{"formula": "intermetallic ScRuAl5", "sg": "P4/mmm, #123", "xc": "PET-OMat-S (machine-learned potential)", "volume per atom [A^3/atom]": 17.2}
{"formula": "ClFYb", "sg": "P4/nmm, #129", "case": "12 GPa", "xc": "SCAN", "volume per atom [A^3/atom]": 13.8}
{"formula": "Cd4S3Te", "sg": "C2/c, #15", "xc": "PET-OMat-S (machine-learned potential)", "volume per atom [A^3/atom]": 23.0}
{"formula": "intermetallic Ba5Mg", "sg": "P-62m, #189", "xc": "DFT (r2SCAN)", "volume per atom [A^3/atom]": 54.8}
{"formula": "Cd2HgSSe2", "sg": "P-3m1, #164", "xc": "PET-OMAD-S (machine-learned potential)", "volume per atom [A^3/atom]": 21.6}
{"formula": "intermetallic CrGa12", "sg": "Im-3, #204", "xc": "DFT (PBEsol)", "volume per atom [A^3/atom]": 16.1}
{"formula": "Ag2Cs2MgMnS4", "sg": "C222, #21", "xc": "DFT (r2SCAN)", "volume per atom [A^3/atom]": 27.2}
{"formula": "intermetallic V2NbCu3", "sg": "P4/mmm, #123", "xc": "TM", "volume per atom [A^3/atom]": 13.1}